[r²SCAN+rVV10] bare W(110) surface, gain peak (mostly the C-H stretch of CH3 bonded to N; the higher in wavenumber of 2 such) in the infrared difference spectrum (after less before, reacting groups only, field normal to the surface, 20 cm-1 line width) of the step SiMe3(NMe2) → SiMe3* + NMe2*, 1.1 nm² per periodic cell (remark: not checked against measurements; the product may have lower forms): ΔI_IR gained per cell (equal-height single line) = 55 km/mol
[r²SCAN+rVV10] AlN(10-10) fully covered with Al–OH and N–H groups (one adsorbate per top-layer Al or N), gain peak (mostly the O-H stretch of weakly hydrogen-bonded OH bonded to Al and Mo) in the infrared difference spectrum (after less before, reacting groups only, field normal to the surface, 20 cm-1 line width) of the step O-H* + MoO2Cl2 → O-MoO2Cl* + HCl, 0.9 nm² per periodic cell (remark: not checked against measurements; the product may have lower forms): ΔI_IR gained per cell (equal-height single line) = 6.4 km/mol
[r²SCAN+rVV10] otherwise hydrogen-covered silicon (111) face, gain peak (mostly the Si-H stretch of SiH bonded to three Si) in the infrared difference spectrum (after less before, reacting groups only, field normal to the surface, 20 cm-1 line width) of the step SiH2Cl2(g) → SiH2Cl* + Cl* (at two neighbouring top atoms (bare Si and bare Si)), 1.2 nm² per periodic cell (remark: not checked against measurements; the product may have lower forms): ΔI_IR gained per cell (equal-height single line) = 5.9 km/mol
[r²SCAN+rVV10] clean (-111) surface of HfO2 in the monoclinic phase, gain peak (mostly the C-H stretch of CH3 bonded to Si) in the infrared difference spectrum (after less before, reacting groups only, field normal to the surface, 20 cm-1 line width) of the step SiMe3Cl → SiMe3* + Cl*, 1.3 nm² per periodic cell (remark: not checked against measurements; the product may have lower forms): ΔI_IR gained per cell (equal-height single line) = 5.3 km/mol
[r²SCAN+rVV10] a-InGaZnO4 terminated by OH at an areal density of 6.9 nm⁻², gain peak (mostly the O-H stretch of OH bonded to Al and In) in the infrared difference spectrum (after less before, reacting groups only, field normal to the surface, 20 cm-1 line width) of the step O-H* + O-AlCl2* → (O)2AlCl* + HCl (earlier: AlCl3 monomer binds at O-H and loses Cl as HCl), 1.2 nm² per periodic cell (remark: not checked against measurements; one small patch, and a learned potential made the glass; other bonds also changed, which the equation doesn't show; the product may have lower forms): ΔI_IR gained per cell (equal-height single line) = 18 km/mol
[r²SCAN+rVV10] α-cristobalite SiO2(101) with 2.4 OSiMe3 and 2.4 OH per nm², gain peak (mostly the umbrella of CH3 bonded to Si) in the infrared difference spectrum (after less before, reacting groups only, field normal to the surface, 20 cm-1 line width) of the step O-H* + SiMe3(NMe2) → O-SiMe3* + HNMe2, 1.6 nm² cell (remark: not checked against measurements; one of several forms of this termination; the product may have lower forms): ΔI_IR gained per cell (equal-height single line) = 17 km/mol
[r²SCAN+rVV10] otherwise H-terminated Ge(001)(2×1) capped by a single Si layer, gain peak (mostly the Si-H stretch of SiH bonded to two Ge) in the infrared difference spectrum (after less before, reacting groups only, field normal to the surface, 20 cm-1 line width) of the step Cl* + H* → HCl(g) (with both atoms from the first of two neighbouring top atoms that aren't dimerised (SiH-Cl and SiH-H); each site atom also has an outer H), 2.6 nm² per periodic cell (remark: not checked against measurements; the product may have lower forms): ΔI_IR gained per cell (equal-height single line) = 15 km/mol
[r²SCAN+rVV10] amorphous Si3N4 with 4.3 NH2 and 4.3 NH per nm², gain peak (mostly the bend of NH bonded to Hf and Si) in the infrared difference spectrum (after less before, reacting groups only, field normal to the surface, 20 cm-1 line width) of the step N-H* + Hf(NMe2)4 → N-Hf(NMe2)3* + HNMe2, 1.2 nm² cell (remark: not checked against measurements; one small patch, and a learned potential made the glass; the product may have lower forms): ΔI_IR gained per cell (equal-height single line) = 35 km/mol
[r²SCAN+rVV10] bare Mo(110) surface, gain peak (mostly the scissor of CH2 bonded to three Mo) in the infrared difference spectrum (after less before, reacting groups only, field normal to the surface, 20 cm-1 line width) of the step Me* → CH2* + H* (earlier: Me is adsorbed alone), 1.1 nm² per periodic cell (remark: not checked against measurements; the product may have lower forms): ΔI_IR gained per cell (equal-height single line) = 5.9 km/mol
[r²SCAN+rVV10] bare GaN(10-10), gain peak (mostly the symmetric C-H stretch of CH3 bonded to N) in the infrared difference spectrum (after less before, reacting groups only, field normal to the surface, 20 cm-1 line width) of the step SiMe3(NMe2) → SiMe3* + NMe2*, 1.0 nm² cell (remark: not checked against measurements; the product may have lower forms): ΔI_IR gained per cell (equal-height single line) = 19 km/mol
[r²SCAN+rVV10] hydroxylated α-Al2O3(0001) with a bridging OH density of 15.3 nm⁻², gain peak (mostly the O-H stretch of weakly hydrogen-bonded OH bonded to two Al; the lower in wavenumber of 2 such) in the infrared difference spectrum (after less before, reacting groups only, field normal to the surface, 20 cm-1 line width) of the step Ru(chd)(CO)3 → Ru(chd)(CO)2* + CO (chd = 1,3-cyclohexadiene), 1.4 nm² per periodic cell (remark: not checked against measurements; the product may have lower forms): ΔI_IR gained per cell (equal-height single line) = 100 km/mol